DFT results

| compound | space group | system | method | remark | result |
|---|---|---|---|---|---|
| reaction Ru(acac)3(g) + 24 N2O(g) → Ru(s) + 15 CO2(g) + 21/2 H2(g) + 24 N2(g) | - | acac: acetylacetonate | r2SCAN+rVV10//rev-vdW-DF2 | this method missed its lab check, putting depositions too far uphill | reaction energy (electronic) -53.59 eV; Gibbs free energy change at 200 °C for gaseous reactants and products each at 1 bar -72.80 eV; Gibbs free energy change at 300 °C for gaseous reactants and products each at 1 bar -76.15 eV; Gibbs free energy change at 400 °C for gaseous reactants and products each at 1 bar -79.56 eV |
| a-InGaZnO4 | - | Zn atom (bonded to 4 O; to 5 O without the defect; 2.10 Å from the defect) at an O vacancy (charge 0; the missing O was bonded to 1 In and 3 Zn; nearest metals In at 1.5 Å, Zn at 2.0 Å, Zn at 2.1 Å, Zn at 2.2 Å and Ga at 3.9 Å) | LAK on r2SCAN geometries | such values missed their lab check; a learned potential made the glass | C_Q (e²qQ/h) of ⁶⁷Zn -16.0 MHz |
| Ge(100)(2×1) with two H atoms per dimer (one on each Ge) | - | etch step (*Ge)2GeF2 + HCl(g) → (*Ge)GeClF2 + *GeH (HCl breaking the Ge-Ge back bond; once the site has reacted with 1 HF), computational cell spanning 1.28 nm² in the surface plane | RPBE//r2SCAN+rVV10 | not checked against measurements | ΔE_ads prior to reaction (< 0 when bound) -0.03 eV; product energy relative to the separated reactants 0.30 eV |
| N dangling bond (backed by three Al) with S in place of the N near the interface of Al2O3 on Al0.25Ga0.75N(0001) | - | d = 1.3 Å into Al0.25Ga0.75N, interface 2: N-polar Al0.25Ga0.75N(000-1)/Al2O3 | DFT-r2SCAN | one site in one model; shallow levels aren't counted | stable charge state q for EF anywhere in the Al0.25Ga0.75N band gap 0.00 e |
| Mo(OH)Cl4* + H* → MoCl4* + H2O* on Si-terminated Mo3Si(110) | - | - | RPBE//rev-vdW-DF2 | only an estimate, as no saddle converged; further bonds break past the saddle | energy barrier measured from the isolated adsorbed reactants 1.45 eV |
| β-Ga2O3 | C2/m | Fe on Ga's site, on the 4i site with 6 O neighbours at a mean 2.00 Å | DD-RSH-CAM | the carriers may be the host's own; a charge may not be stable; this method missed its lab check on levels | E_ZPL (electron capture, initial charge +3) 4.46 eV; Franck-Condon shift dFC for capture of an electron by a center of charge +3 1.25 eV; mean phonon energy ħω for electron capture at q = +3 51 meV; lower bound on the Huang–Rhys factor S for electron capture in charge state +3 24.6; classical barrier for electron capture by multiphonon emission at a center of charge +3 2.05 eV; PL peak position for radiative electron capture by the +3 charge state 3.21 eV |
| polar orthorhombic HfO2 (space group 29) with a cation-site Ce fraction of 6.25% | - | one Hf30Ce2O64 quasi-random supercell as a single-domain (001) film, equibiaxial strain of -2%, Voigt axes set with 1 on the long axis and 3 on the polarization vector counted from the fluorite structure | DFT (LDA) | not checked against measurements | second-order elastic constant C11 471 GPa; second-order elastic constant C22 418 GPa; second-order elastic constant C33 433 GPa; second-order elastic constant C23 163 GPa; second-order elastic constant C13 162 GPa; second-order elastic constant C12 215 GPa |
| Br-Si(100)(2×1) with one Si-Br bond on each dimer atom | - | one impact of a neutral 50 eV Ar atom, incident at 75° from the normal, on a line that passes 1.68 Å from Br 2.1 Å above the top and 0.29 Å from Br 2.1 Å above the top, slab at 0 K | r2SCAN molecular dynamics | one trajectory, not a mean | kinetic energy of the remaining atoms at the end of the simulation (188 fs) 0.92 eV; final ΔE_pot (t = 188 fs) 1.43 eV; energy dissipated by the damping representing the surrounding solid by the end of the 188 fs run 0.25 eV |
| C15 Rh2Y | - | r²SCAN geometry | PBEsol + Boltzmann transport with a constant mean free path | the same calculation in r2SCAN missed its lab check | single-band carrier concentration at 295 K from the absolute value of the mean RH 2.37 ×10²² cm⁻³; Hall-effect mobility at 295 K per nm of carrier mean free path 1.58 cm²/(V s) |
| bare Al(111) surface | - | surface Al atom (bonded to 6 Al, and to F of the adsorbate; 0.4 Å above the adsorbate-free surface's top heavy atom) beside reacted CF2 (split into CF (on Al) and F (on Al)), surface concentration Γ = 0.91 nm⁻² | r2SCAN on r2SCAN+rVV10 geometries | other products may be lower | Al Bader charge (ground state) 1.03 e; q_Bader(Al) with the core hole (hole charge included) -0.20 e |
| In2IrLi | Fm-3m, No. 225 | - | DFT-r2SCAN | not checked against measurements | fraction of the Fermi surface area on open sheets 86 %; closed hole pocket share of the Fermi surface area 14 % |
| C + S system (two neutral atoms in free space) | - | lowest-lying state found, measured from the free-atom dissociation limit | scalar-relativistic r2SCAN | not checked against measurements | interaction energy at a separation of 0.8 Å 64.60 eV; interaction energy at a separation of 0.9 Å 35.16 eV; interaction energy at a separation of 1 Å 16.43 eV; interaction energy at a separation of 1.1 Å 5.126 eV; interaction energy at a separation of 1.2 Å -1.416 eV; interaction energy at a separation of 1.3 Å -4.977 eV |
| amorphous Al2O3 with 7.2 F per nm² | - | F atom (in a molecule with no bond to the surface; bonded to Cl; one of 2 alike) of intact adsorbed ClF3, coverage 0.90 per nm² | HSE06 ΔSCF on r2SCAN+rVV10 geometries | its lab check passed, but had no case like this; one small patch, and a learned potential made the glass; the surface is metastable, as it has a lower form; partly dissociated, with a bond stretched by over 18%; a bond of the surface opens; less sure, as electrons probably drifted into a level that the hole pulls down | F 1s BE (vs. E_vac of the adsorbate-free surface, one-point calibration to experiment) 694.15 eV |
| MgO | Fm-3m | C on Mg's site, charge -2, 2 unpaired electrons, C relaxed off the site, like an interstitial beside a vacancy, no free-carrier scattering, 1e20 defects/cm³ | PBEsol (partly with r2SCAN force constants) + T-matrix and Boltzmann transport | the same calculation in r2SCAN missed its lab check on dopants that give free carriers; the defect's scattering is probably a little low; leaves out scattering by the defect's spin or reorientation | lattice thermal conductivity κL at 300 K including only the force-constant perturbation of the defect 31.0 W/m·K |
| wurtzite-type Al0.75Sc0.25N(0001) capacitor with Ta-terminated TaC(111) electrodes at zero bias | - | 8-cation-plane alloy slab with ordered zigzag chains of the minor cation, TaC in the NaCl structure epitaxially strained to the slab, atomically abrupt contacts, no domain walls | r2SCAN+rVV10 | the same calculation in HSE06 missed its lab check | conduction-band offset from the electrode Fermi level (P away from the interface) 1.65 eV; electron Schottky barrier height with polarization pointing toward the interface 0.73 eV; hole injection barrier at the electrode from which the polarization points away 2.33 eV; EF − EV at the interface that the polarisation points towards 3.25 eV |
| A-type La2O3 | - | Zr_i, lowest-energy state along the hop path | DFT-PBEsol | not checked against measurements | relaxation volume for q = +4, EF at the VBM 38.4 Å^3; relaxation volume in charge state +4 with the Fermi level at the conduction band minimum 39.8 Å^3 |